DFT results

ScTi4Ni4CuSn5 in R3m by hybrid DFT (HSE06) → calculated band gap E_g 0.3 eV
HgIn2Se4 in Fd-3m, (311) surface by r2SCAN+rVV10 → γ_surf 0.5 J/m2